Calculated properties

| formula | space group | functional | theoretical direct gap E_g^dir [eV] |
|---|---|---|---|
| Cs2AcPuS4 | P2/m | HSE06 hybrid DFT | 2.32 |